DFT results

## ThIrAu (space group I4/mmm)
GGA-PBE results
crystal density: 15.91 g/cm³
energy relative to the most stable decomposition products: -34 meV/atom
energy of cohesion: 6.38 eV atom⁻¹
electronic density of states at the Fermi level N(E_F): 0.33 per eV per atom

## NiMnIn2O6 (space group R3, rhombohedral)
r²SCAN+U results
crystal density: 6.68 g/cm³
energy relative to the most stable decomposition products: 50 meV/atom